Calculated properties

r2SCAN+rVV10 gives monoclinic (P21/c) HfO2 with Si on 6.25% of the cation sites (clamped to the polar phase's (001) plane at -3% biaxial strain, in its own lowest orientation, one quasi-random Hf30Si2O64 cell) a mean Born effective charge of Si of 4.39 e, a mean Born effective charge of Hf of 5.11 e and a mean Born effective charge of O of -2.53 e.